Computed values

tetragonal InCu2YBa2O7 (#123) by HSE -> calculated least direct gap 3.12 eV
Mg14ZnFeO16 (P4/mmm) by r²SCAN+U -> electron density of states mass 0.41 m_e, effective density of conduction states at 300 K 6.6e+18 per cm³, distance to the next conduction band of its spin 0.13 eV, hole density of states mass 22 m_e, effective density of valence states at 300 K 2.5e+21 per cm³, distance to the next valence band of its spin 0.88 eV
orthorhombic AuLaBaSe3 (#63) by r²SCAN+rVV10 shifted to the HSE06 gap -> refractive index at 589 nm (along a) 3.00, refractive index at 589 nm (along b) 2.90, refractive index at 589 nm (along c) 2.95
monoclinic C14H8F6N2 (#14) by r²SCAN+rVV10 shifted to the HSE06 gap -> onset of direct absorption at 1 per μm 3.11 eV, calculated onset above band gap 0.04 eV, onset of direct absorption at 10 per μm 3.42 eV, direct absorption at 589 nm 0.00 per μm, efficiency of an ideal solar cell 0.5 μm thick by direct absorption 2.5 %
monoclinic InAu2Ca8 (#12) by r²SCAN -> plasma frequency 2.24 eV, rms Fermi velocity 3.29 ×10⁵ m/s, resistivity times mean free path 34.3 ×10⁻¹⁶ Ω m², lowest plasma frequency 2.10 eV, highest plasma frequency 2.35 eV, resistivity times mean free path along best axis 33.0 ×10⁻¹⁶ Ω m²
tetragonal InLa2O2 (#139) by r²SCAN -> electrons per atom (filled shells, La 5d) 1.3, band centre from the valence band top (filled shells, La 5d) -4.16 eV, electrons per atom (filled shells, La 4f) 0.2, band centre from the valence band top (filled shells, La 4f) -3.57 eV, electrons per atom (filled shells, In 5s) 1.5, band centre from the valence band top (filled shells, In 5s) -4.89 eV
hexagonal GaHf4C3 (#194) by r²SCAN -> field gradient Vzz (Ga) -16.4 ×10²¹ V/m², field gradient's asymmetry (Ga) 0.00, quadrupole coupling size (Ga) 67.8 MHz, highest NQR line (Ga) 33.9 MHz
orthorhombic Au4Si (#20) by r²SCAN -> shear modulus 24.6 GPa, Young's modulus 69.1 GPa, Poisson ratio 0.40, density 14.8 g/cm³, hydrostatic bulk modulus 110 GPa, universal anisotropy index 2.2
ZrTe2 (P63mc) by r²SCAN+rVV10 -> permittivity at 633 nm (ε1) -0.51, permittivity at 633 nm (ε2) 7.6
D022 Al3Ta by r²SCAN -> plasma frequency 1.88 eV, rms Fermi velocity 3.41 ×10⁵ m/s, resistivity times mean free path 58.5 ×10⁻¹⁶ Ω m², lowest plasma frequency 1.86 eV, highest plasma frequency 1.92 eV, resistivity times mean free path along best axis 50.8 ×10⁻¹⁶ Ω m²
rhombohedral MnHg3Br8 (#166) by r²SCAN+SOC -> magnetic anisotropy constant 0.0021 MJ/m³, magnetic anisotropy energy 0.0046 meV per magnetic atom
tetragonal TlCsSeO4 (#82) by HSE -> calculated least direct gap 5.32 eV, calculated band gap with spin-orbit coupling 5.03 eV, calculated least direct gap with spin-orbit coupling 5.06 eV
tetragonal CoAcGeH (#129) by r²SCAN -> field gradient Vzz (Ac) -3.00 ×10²¹ V/m², field gradient's asymmetry (Ac) 0.22, field gradient Vzz (Co) -2.62 ×10²¹ V/m², field gradient's asymmetry (Co) 0.91, quadrupole coupling size (Co) 26.6 MHz, highest NQR line (Co) 5.19 MHz
orthorhombic Nb2TaC2 (#71) by r²SCAN -> mean Bader charge (Ta) 1.24 e, mean Bader charge (Nb) 1.35 e, mean Bader charge (C) -1.96 e
hexagonal GaZn3NdBaO7 (#186) by r²SCAN -> bulk over shear modulus 3.33, longitudinal sound speed 5.44 km/s, transverse sound speed 2.52 km/s, mean sound speed 2.84 km/s, Debye temperature 347 K, minimum lattice thermal conductivity 0.98 W/(m K)
tetragonal AmCe4N5 (#139) by r²SCAN -> sizes of spin moments (with spin-orbit coupling, Ce) 0.53 μB, sizes of spin moments (with spin-orbit coupling, Am) 5.48 μB, net spin moment (with spin-orbit coupling) 8.55 μB per formula unit